Q: What does r²SCAN+rVV10 give for a coherently strained Nb monolayer on Mo(110) (remark: the added element's arrangement is assumed)?
A: The d-band centre of top-layer Nb relative to the Fermi level is 0.77 eV.